According to DFT-PBEsol, the (10-11) surface of Mg4YCu2 (R-3m) (12.2 Å film) (remark: doubtful) has a density of states within about 0.2 eV of the Fermi energy of 0.423 states/eV per atom.
According to optB88-vdW, tetragonal NiPdLaGe$_2$ (100) (P4/nmm) (8.4 Å film) has a density of states within about 0.2 eV of the Fermi energy of 0.509 states/eV per atom.
According to DFT (r2SCAN), hexagonal AlZn$_3$Sc$_2$ (10$\bar{1}$0) (P6$_3$/mmc) (4.5 Å film) has a density of states within about 0.2 eV of the Fermi energy of 0.977 states/eV per atom.
According to SOGGA, the (100) surface of Zr2Ni2Sn (P42/mnm) (14.0 Å film) has a density of states within about 0.2 eV of the Fermi energy of 0.710 states/eV per atom.
According to r²SCAN+rVV10, the (110) surface of Ti5CN4 (I4/mmm) (6.3 Å film) has a density of states within about 0.2 eV of the Fermi energy of 0.343 states/eV per atom.
According to hybrid DFT (HSE06), tetragonal ZnNiHf$_2$N (101) (P4/nmm) (13.0 Å film) has a density of states within about 0.2 eV of the Fermi energy of 0.415 states/eV per atom.
According to N12, orthorhombic Zn$_2$NiSc$_3$ (100) (Cmmm) (11.6 Å film) has a density of states within about 0.2 eV of the Fermi energy of 0.861 states/eV per atom.
At the DFT-PBEsol level, a (10-10) film of In$_2$Rh (about 13 Å thick, with Mg for the outermost In) shows a density of states within about 0.2 eV of the Fermi energy of 0.474 states/eV per atom.
According to hybrid DFT (HSE06), orthorhombic Pd$_2$B (Pnnm) has a density of states within about 0.2 eV of the Fermi energy of 0.214 states/eV per atom.
At the DFT-PBEsol level, tetragonal Pd$_2$La$_2$Ca (P4/mbm) shows a density of states within about 0.2 eV of the Fermi energy of 0.852 states/eV per atom, a Hill-averaged shear modulus G$_H$ of 14.82 GPa, a Young's modulus (Voigt–Reuss–Hill average) of 41.05 GPa, a C11 of 67.25 GPa, a C12 of 54.91 GPa and a C13 of 51.86 GPa.
At the HSEsol level, the (101) surface of Ti4SiBi2 (I4/mcm) (11.1 Å film) shows a density of states within about 0.2 eV of the Fermi energy of 0.534 states/eV per atom.
At the r²SCAN+SOC level, BaRuZnP (P4/nmm) shows a density of states within about 0.2 eV of the Fermi energy of 0.423 states/eV per atom.